DFT results

| formula | space group | system | functional | remark | surface energy [J/m2] |
|---|---|---|---|---|---|
| HfNb3CN2 | Imm2 | (100) surface, thickness t = 11.0 Å | HSE06 | doubtful: it includes the strain energy of another functional's geometry | 1.88 |
| In10Sn4Bi | I4/m | (100) surface, thickness t = 11.2 Å | vdW-DF3-opt2 | doubtful: it includes the strain energy of another functional's geometry | 0.45 |
| In4SbTe3 | I4/mmm | (100) surface, thickness t = 6.1 Å | SOGGA | doubtful: it includes the strain energy of another functional's geometry | 0.25 |
| Ta2Mo3 | R-3m | (0001) surface, thickness t = 4.6 Å | r²SCAN+SOC | - | 3.47 |
| YScIn2N4 | P2_1/m | (010) surface, thickness t = 5.0 Å | SevenNet-l3i5 (machine-learned potential) | - | 1.69 |
| rock-salt ZrN | Fm-3m | (001) surface, 20.5 Å film | WC | doubtful: it includes the strain energy of another functional's geometry | 1.64 |
| AgCu9 | C2/m | (010) surface, thickness t = 7.2 Å | r²SCAN | - | 1.61 |
| Cu3Sn | P6_3/mmc | (0001) surface, thickness t = 4.2 Å | r²SCAN | - | 1.03 |
| Pb7S2Se2Te3 | P-1 | (110) surface, thickness t = 8.5 Å | MACE-MPA-0 (machine-learned potential) | - | 0.24 |
| ordered InSe0.5S0.5 | P2/m | (100) surface, thickness t = 13.9 Å | r²SCAN | doubtful: it includes the strain energy of another functional's geometry | 0.76 |
| Sc4GaC2Bi | P-6m2 | (11-20) surface, thickness t = 8.4 Å | r²SCAN+D3(BJ) | - | 1.59 |
| Ni2MoGe3 | Pmc2_1 | (110) surface, thickness t = 9.8 Å | BEEF-vdW | doubtful: it includes the strain energy of another functional's geometry | 1.69 |
| AgNO3 | P21212 | (001) surface, 15.3 Å film | LDA | doubtful: it includes the strain energy of another functional's geometry | 0.35 |
| V3Ni2 | I4/mmm | (101) surface, thickness t = 9.9 Å | vdW-DF | doubtful: it includes the strain energy of another functional's geometry | 2.72 |
| Au6CuIn2 | P42/mnm | (001) surface, 8.0 Å film | AM05 | doubtful: it includes the strain energy of another functional's geometry | 1.37 |
| Fr3OI | P6_3/mmc | (10-10) surface, thickness t = 21.1 Å | LDA (VWN) | doubtful: it includes the strain energy of another functional's geometry | 0.12 |
| SrPd2Au4 | I4/mmm | (100) surface, thickness t = 3.5 Å | PET-OMat-S (machine-learned potential) | - | 1.04 |
| ScZr4N4 | I4/m | (001) surface, thickness t = 4.5 Å | HSE06 | doubtful: it includes the strain energy of another functional's geometry | 1.55 |
| CoPd2Ni4 | R3m | (11-20) surface, thickness t = 5.1 Å | EAM (force field) | - | 1.84 |
| ReGaSi | P4/nmm | (110) surface, thickness t = 9.0 Å | PET-OMat-S (machine-learned potential) | - | 1.73 |
| WCoPt2 | I4/mmm | (100) surface, 3.8 Å film | HSE06 | doubtful: it includes the strain energy of another functional's geometry | 2.12 |
| RhNbO4 | I41md | (110) surface, 11.9 Å film | mBEEF | doubtful: it includes the strain energy of another functional's geometry | 1.07 |
| ScHfZnIn | P4mm | (110) surface, thickness t = 8.9 Å | PBEsol | - | 1.42 |
| YWC2 | Pnma | (110) surface, thickness t = 4.3 Å | PBEsol | - | 2.37 |
| In3Ga2P3Sb2 | Cm | (010) surface, 8.4 Å film | PET-OMat-S (machine-learned potential) | - | 0.43 |
| RhPt2Pd8 | C2/m | (001) surface, 11.8 Å film | PET-OMat-S (machine-learned potential) | - | 1.78 |
| BaAu2GaAl | I-4m2 | (100) surface, thickness t = 6.7 Å | PET-OMAD-S (machine-learned potential) | - | 0.80 |
| RhCo4Pt3 | C2/m | (010) surface, 5.3 Å film | MACE-MPA-0 (machine-learned potential) | - | 2.12 |
| RbAuC2 | P4/mmm | (110) surface, thickness t = 12.6 Å | r²SCAN | - | 0.16 |
| Nb5Mn | P4/mmm | (101) surface, 9.1 Å film | r²SCAN | - | 2.55 |
| LaNiO3 | C2/c | (010) surface, thickness t = 8.2 Å | PBEsol | - | 1.21 |
| Ru3RhAl4 | I4/mmm | (100) surface, thickness t = 8.4 Å | PBEsol | - | 2.53 |